Task: estimate the r2SCAN result for a Cr dopant on a Si site in 3C-SiC (+1 charge state with 1 unpaired e⁻).
Answer: off-center displacement of Cr 0.00 angstrom